Calculated properties

r2SCAN predicts that CrN (P63/mmc) has a net magnetic moment of 0.0 μB/atom.

r2SCAN gives Gd2HfO5 (Cmcm) a net magnetic moment of 0.0 μB/atom.

r2SCAN predicts that hexagonal La3CoGaS7 (P63) has a net magnetic moment of 0.0 μB/atom.

r2SCAN predicts that orthorhombic CrGeON (Pmc21) has a net magnetic moment of 0.0 μB/atom.